DFT results

DFT (r2SCAN) gives the (010) face of Mg-Ti-Au compound MgTiAu$_{4}$ (Cmmm) (12.9 Å film) a surface energy of 1.62 J/m².